ScBiO3 (space group Cc) (-0.75% uniaxial strain along [001]) was studied in B3PW91, where its theoretical Eg (direct) equals 4.275 eV.

Within HSE06 hybrid DFT, rhombohedral Pb2GeI6 (space group R-3m) is found to have a theoretical Eg (direct) of 2.413 eV and a hole conductivity effective mass (directional harmonic mean) of 0.745 m_0.

orthorhombic Mg4Ce2PtCu (space group Amm2) was studied in r2SCAN meta-GGA, where its magnetic moment per atom equals 0.29 μB per atom.

trigonal CoAu2CuSn4 (space group P3m1) was studied in r2SCAN meta-GGA, where its theoretical energy band gap equals 0.00 eV.

CuAuSn (space group I4/mmm) (+1.2% uniaxial strain along [100]) was studied in SevenNet-l3i5 (machine-learned potential), where its energy difference ΔE with respect to the unstrained lattice equals 0.477 meV atom⁻¹ and its uniaxial stress σ (positive in tension) equals 0.682 GPa.

Within PET-OMat-S (machine-learned potential), monoclinic Al6N2P3As (space group Cm) is found to have a bulk modulus of 97 GPa.

Within SevenNet-l3i5+D3(BJ) (machine-learned potential), trigonal ordered Mg0.5Cd0.5BeSe2 (space group P3m1) is found to have an isotropic shear modulus μ (Hill approximation) of 11.91 GPa, a VRH-averaged elastic modulus E of 33.46 GPa, an elastic stiffness constant C11 of 79.03 GPa, an elastic stiffness constant C12 of 40.38 GPa, an elastic stiffness constant C13 of 40.91 GPa and an elastic stiffness constant C33 of 135.1 GPa.

Within DFT-LDA, MgCN2 (space group C2/m) (remark: doubtful: it includes the strain energy of another functional's geometry) is found to have a heat of formation of -0.93 eV/atom. In the lab, MgCN2 (R-3m) shows a formation enthalpy of -60.3 kcal/mol (298 K).

monoclinic C16H6S6 (space group C2/c) was studied in rev-vdW-DF2, where its theoretical energy band gap equals 1.51 eV.

Within MACE-MPA-0 (machine-learned potential), tetragonal Hf4CrC2N3 (space group I4mm) (remark: not the ground state; without LO-TO splitting) is found to have a highest optical phonon frequency at Γ of 709 cm⁻¹.

Within HSE06 hybrid DFT, NpBi2 (space group Cmce) is found to have a theoretical energy band gap of 0.00 eV.

Within DFT (PBEsol), trigonal Zr2Au4Cd3 (space group P-3m1) is found to have a heat of formation of -0.39 eV/atom.